Simulation summary

Calculations on a surface Rh atom (bonded to 9 Rh, and to C of the adsorbate; 0.1 Å above the adsorbate-free surface's top heavy atom; one of 2 alike) beside intact adsorbed benzotriazole on bare Rh(111) (coverage 1.01 per nm²) with r2SCAN on r2SCAN+rVV10 geometries yield a ground-state Bader charge of Rh of 0.04 e and a Bader charge of Rh with the core hole (hole charge included) of -0.08 e.